Simulation summary

r2SCAN gives monoclinic Sr2Au2Zn3 (C2/m) a principal component of the electric field gradient at the strontium site of -5.81 ×10²¹ V/m², a Sr quadrupolar asymmetry parameter ηQ of 0.72, a magnitude of the Sr quadrupole coupling constant of 42.9 MHz and a highest Sr NQR frequency of 6.83 MHz.